Calculated properties

wurtzite cadmium telluride (P63mc)
functional: DFT-r2SCAN
VRH shear modulus G: 13.58 GPa
Young's modulus (Voigt–Reuss–Hill average): 36.64 GPa
second-order elastic constant C11: 59.16 GPa
second-order elastic constant C12: 33.19 GPa
second-order elastic constant C13: 27.04 GPa
measured: CdTe (F-43m): shear modulus 13.9 GPa (polycrystal), Young's modulus 36.5 GPa (polycrystal, 298 K, hot-pressed)

silver metaphosphate (AgPO3) (R3m)
functional: HSE06@PBE
calculated lowest direct band-gap energy E_dir: 3.447 eV

Ga2CS (R3m)
functional: rev-vdW-DF2
reciprocal of the direction-averaged inverse hole effective mass: 0.277 m_0

V2MnFe (P4/mmm)
functional: WC
total magnetic moment per atom: 0.1 μB per atom

ScCu3In2O6 (C2/m), uniaxially strained by +1% along [010]
functional: DFT-PBEsol
a: 11.61 angstrom
b-axis length: 3.307 angstrom
cell length c: 9.471 angstrom
ρ: 5.787 g/cm³
average nearest-neighbor distance ⟨dNN⟩: 1.906 angstrom
distance from oxygen to the closest atom in its first coordination shell: 1.817 angstrom

Sc2HfSiO7 (Cm)
functional: SevenNet-l3i5 (machine-learned potential)
frequency of the lowest Γ-point optical mode (negative values denote imaginary frequencies): 96.41 cm⁻¹

AuPS4 (I-4)
functional: DFT-r2SCAN
VRH shear modulus G: 13.09 GPa
Young's modulus (Voigt–Reuss–Hill average): 33.70 GPa
second-order elastic constant C11: 67.60 GPa
second-order elastic constant C12: 5.28 GPa
second-order elastic constant C13: 27.05 GPa
second-order elastic constant C33: 23.73 GPa

Cu2MgSiO4 (P-3m1)
functional: MACE-MPA-0 (machine-learned potential)
formation energy per atom: -1.5 eV/atom